DFT results

CCH₂CH₂CCCH₂CHC(ads) → CCH₂CH₂C(ads) + CCH₂CHC(ads) on O-covered Ir(211), initial O coverage 3.7 atoms nm⁻², surface cell area 1.09 nm² / rev-vdW-DF2 (remark: this method missed its lab check on clean surfaces' barriers; the layer rearranges into a higher form than its reference, and a lower one may exist) / activation barrier from the adsorbed reactant 0.91 eV
BBr₂* → BBr* + Br* on Mo(321) / optB88-vdW//rev-vdW-DF2 (remark: the same calculation in rev-vdW-DF2 missed its lab check) / activation barrier from the adsorbed reactant 0.04 eV
PO* → O* + P* dissociation on Si-terminated RhSi(011) (MnP type, axes b < a < c) / RPBE//rev-vdW-DF2 / activation barrier from the adsorbed reactant 0.97 eV
transfer of one I atom from adsorbed Al(Me-amd)I2 to the Al/Co-terminated CoAl(110) surface to give adsorbed Al(Me-amd)I, Me-amd: N,N'-dimethylacetamidinate / RPBE//rev-vdW-DF2 (remark: an adsorbate has partly split) / activation barrier from the adsorbed reactant 0.13 eV